DFT results

PBEsol run on monoclinic Hf-Ti-Co-Au compound HfTi3Co2Au2 (space group Cm, monoclinic), under 10 GPa pressure finished: volume = 14.5 Å³ per atom
LDA run on trigonal Al2 Ge1 O6 Zn1 (space group P-3m1, trigonal) (remark: doubtful: it includes the strain energy of another functional's geometry) finished: formation energy = -2.50 eV per atom